rVV10 run on InBP2 [P-6m2] finished: wavenumber of the lowest-lying optical phonon at the Brillouin zone centre (negative if imaginary) = -199.0 cm-1
rev-vdW-DF2 run on gamma-Ni finished: bulk modulus K = 207 GPa; vs observed: bulk modulus = 180 GPa (fcc)
HSE06@PBE run on CsBrF [I4/mmm], biaxial ε∥ = +1.5%, (001) plane finished: calculated minimum direct energy gap = 3.946 eV
LDA run on ZnAl [Pm-3m] (remark: doubtful: it includes the strain energy of another functional's geometry) finished: structural energy difference relative to the Cm form = 103.1 meV atom⁻¹
PBE run on rock-salt SiC [Fm-3m] finished: density of states N(E) averaged over approximately EF ± 0.2 eV = 0.148 states/eV per atom
PBEsol run on MnFePtPd [Pmmm] finished: a-axis length = 3.667 Å, b = 3.829 Å, length of lattice vector c = 3.848 Å, calculated density = 12.67 g/cc, nearest-neighbor distance averaged over all atoms = 2.651 Å, shortest Fe nearest-neighbour distance = 2.651 Å
PBE run on hcp Co, +1.6% biaxial (0001) strain at constant perpendicular cell length (remark: without LO-TO splitting) finished: highest phonon wavenumber at q = 0 (without LO–TO splitting) = 216 cm-1
optB88-vdW run on In2CdSnO4 [P4mm] (remark: doubtful: it includes the strain energy of another functional's geometry) finished: formation energy per atom = -1.12 eV/atom